DFT results

Task: estimate the r²SCAN on r²SCAN+rVV10 geometries result for a surface Mo atom (bonded to H and 10 Mo; level with the adsorbate-free surface's top heavy atom; one of 3 alike) beside the adsorbed product of the step OH* → O* + H* (earlier: OH is adsorbed alone) on pristine Mo(110) (coverage 0.89 × 10¹⁴ cm⁻²) (remark: the product may have lower forms).
Answer: ground-state QTAIM charge of Mo 0.13 e and Bader charge on core-ionised Mo, counting the hole's positive charge -0.29 e